Ni2SiP3 (P21) by DFT-r2SCAN → magnetic moment 0.00 μB/atom
In4 Pt1 Y1 (#63) by DFT-r2SCAN → density 8.93 g/cm³, energy above competing phases 39 meV/atom, cohesive energy 3.83 eV/atom, states at Fermi level 0.23 per eV per atom
B2 Pr1 Rh2 (#70) by DFT-PBE → density 8.13 g/cm³, energy above competing phases -2 meV/atom, states at Fermi level 0.43 per eV per atom
In2 Mg1 S4 (#82) by DFT-r2SCAN → magnetic moment 0.00 μB/atom
Be4 Fe1 Ni1 (#123), spin polarization neglected by DFT-r2SCAN → theoretical band gap 0.00 eV
Mn3 S8 V2 (#164) by DFT-PBE → formation energy -0.70 eV/atom
Bi1 Cs1 Hf2 O6 (#26) by DFT-r2SCAN → theoretical least direct gap 4.74 eV
W2Co3Si (Cmcm) by DFT-r2SCAN → density 13.33 g/cm³, energy above competing phases -6 meV/atom, cohesive energy 5.98 eV/atom, states at Fermi level 0.74 per eV per atom
Mo1 N2 Ni1 (#194) by DFT-HSE06 → theoretical band gap 0.51 eV
Br1 Zr1 (#164) by r²SCAN+rVV10 → formation energy -1.09 eV/atom
K1 Mn2 O6 Y1 (#123) by DFT-r2SCAN → largest atomic moment 2.35 μB, magnetisation 0.00 T, lead of parallel spins over the best other order -95 meV per magnetic atom
Al3 B1 O6 (#1) by DFT-r2SCAN → magnetic moment 0.00 μB/atom
Eu1 Lu2 Pt2 (#65) by DFT-r2SCAN → largest atomic moment 6.85 μB, magnetisation 0.00 T, size of the spin polarisation at Fermi level 0.0 %, lead of parallel spins over the best other order -31 meV per magnetic atom
Co2 Fe10 P5 (#12) by DFT-r2SCAN → theoretical band gap 0.00 eV
PbZrO4 (P-421m) by DFT-r2SCAN → bulk modulus 144 GPa
Br6 Cu2 Pb1 (#4) by r²SCAN+rVV10 → formation energy -0.59 eV/atom
Li5SbS4 (R-3m) by DFT-r2SCAN → formation energy -1.18 eV/atom
C1 Te2 Th2 (#166) by r²SCAN+rVV10 → magnetic moment 0.00 μB/atom
BeHF (C2) by r²SCAN+rVV10 → magnetic moment 0.00 μB/atom
Al3 Cu3 Sc1 Y2 (#38) by DFT-r2SCAN → theoretical band gap 0.00 eV
Gd5 In4 Pt2 (#55) by DFT-r2SCAN → formation energy -0.90 eV/atom
RbCrTi3O8 (Cm) by DFT-HSE06 → theoretical least direct gap 3.57 eV
Co2 Li7 O7 (#162) by DFT-r2SCAN (remark: the magnetic order is undecided) → largest atomic moment 0.59 μB
Cr3 K1 S3 (#176) by DFT-r2SCAN → theoretical band gap 1.01 eV